Compound  Symmetry  Case  Method  Density of states within about 0.2 eV of the Fermi level [states/eV per atom]
TiWC(11-20)  P3m1, #156  film thickness 7.5 Å  LDA  0.805
HfZrSi2(010)  P21/m, #11  film thickness 3.8 Å  PW91  0.630
TiGaSb(100)  Fdd2, #43  film thickness 5.3 Å  PBEsol  0.788
Mo2AsP  Pmc21, #26  -  LDA  0.595